Computed values

compound, case, functional, shortest Mn-Si distance from the solute [Å], Bader charge of the Mn solute [e], Hirshfeld magnetic moment of the Mn solute [μB], Voronoi volume of the Mn solute [Å³]
Mn substituting for Ni at the Σ5 (310)[001] symmetric tilt grain boundary in fluorite NiSi2, "most stable site, one solute atom per 0.92 nm²", DFT-r2SCAN, 2.27, -0.44, 0.00, 10.6